| formula | method | remark | d(Bi–Se) to the nearest neighbour at q = -1 [Å] | net Bader charge of Bi in the -1 charge state [e] |
|---|---|---|---|---|
| free-standing 2H-WSe2 monolayer with Bi at the W site | HSE06 hybrid DFT | r2SCAN+rVV10 and HSE06 give different structures; such sites, shapes and spins missed their lab check | 2.75 | 1.14 |